First-principles data

When TaSnGaS5 [P-3] is calculated with r2SCAN+rVV10, the calculated energy band gap is 0.0 eV. We ran diffusion Monte Carlo on cohesion (with LDA's fixed nodes, against r2SCAN+rVV10) on IF3 [Pnma] and found that its cohesive energy correction ΔE_coh from diffusion quantum Monte Carlo is -0.28 eV/atom. When GdIrSi [P213] is calculated with r²SCAN, the ΔH_f is -1.0 eV/atom. We ran r2SCAN+U on the CuNOF4(110) surface [Cc] (remark: may be polar) and found that its surface energy is 0.6 J/m^2. We ran r2SCAN+rVV10 on cubic perovskite RbPbCl3 [Pm-3m] and found that its mass density is 3.75 g/cc, its signed distance to the hull of all other phases (positive above) is 91 meV atom⁻¹ and its cohesive energy is 3.30 eV/atom. We ran rev-vdW-DF2 on TiNF [P3m1] and found that its mass density is 3.52 g/cc and its signed distance to the hull of all other phases (positive above) is 254 meV atom⁻¹. When ZrCa2O3 [P1] is calculated with r²SCAN, the cell volume per atom is 14 Å³ per atom. We ran LDA on Pd4H3 [Pm-3m] and found that its calculated energy band gap is 0.0 eV.